Computed values

Crystal & Symmetry & System & Method & Mean Cu 2p3/2 core-level binding energy from core-hole calculations [eV] & Site-to-site spread in Cu 2p3/2 binding energy (max − min) [eV] \\
\hline
Cu7Ge2 & P-62m & element: Cu & r2SCAN, with a core hole & 933.13 & 0.40 \\